Calculated properties

- V3Ag4ZnO8 (No. 12): PBE+U a-axis lattice constant 10.63 angstrom, b-axis length 6.214 angstrom, lattice constant c 7.162 angstrom, lattice parameter β (conventional cell) 119.1 deg
- body-centered cubic elemental tantalum: PBEsol a-axis lattice constant 3.282 angstrom, ρ 16.99 g/cm3, average nearest-neighbor distance 2.843 angstrom, minimum first-shell distance around Ta 2.843 angstrom, maximum first-shell Ta–neighbour separation r_max 2.843 angstrom [experiment: a = 3.306 Å (bcc, 293 K), density = 16.6 g/cm³ (cubic)]